Crystal  Space group  System  Theory  Remark  Result
tetragonal MnGe2(101) surface  I4/mcm  d_slab = 13.2 Å  MS0  doubtful: it includes the strain energy of another functional's geometry  γ_surf 1.19 J/m²
trigonal discandium carbide  P-3m1  iridium-for-scandium substitution (Ir_{Sc}), 1-in-18 replacement  vdW-DF  doubtful: it includes the strain energy of another functional's geometry  substitution energy E_sub 0.54 eV